First-principles data

r2SCAN+rVV10 predicts that the reaction P-O + H2 → P-H + H-O of one molecule with one P-O bond in borophosphosilicate glass (BPSG) with 3 B and 2 P atoms per 14 Si atoms (Si₂₈B₆P₄O₇₅ cell) (at one 1.56 Å bond picked for a low transition state, with the attacked P bonded to 4 O, and the leaving O to 1 P and 1 Si at an angle of 152° to the bond, at the transition state) (remark: the glass is a bond-switching model; other bonds change too; the highest of 3 saddles; the H passes by way of another atom; a higher saddle may lie on the way) has a QTAIM charge of the attacked P center of 3.61 e, a net Bader charge on the departing O of -1.61 e, a partial charge (Bader) on the attacking H of the molecule of -0.45 e and a Bader charge on the transferred H atom of 0.70 e. r2SCAN+rVV10 predicts that the reaction P=O + HF → P(F)-OH of one molecule with one P=O bond in phosphosilicate glass (PSG) with P:Si = 1:8 (Si₃₂P₄O₇₄ model) (at one 1.46 Å bond picked for a low transition state, with the attacked P bonded to 4 O, and the double bond's O to 1 P, at the transition state) (remark: the glass is a bond-switching model; other bonds change too; the highest of 2 saddles) has a QTAIM charge of the attacked P center of 3.78 e, a partial charge on the double bond's oxygen from Bader analysis of -1.42 e, a Bader charge of the molecule-derived F of -0.82 e and a Bader charge on the transferred H atom of 0.68 e.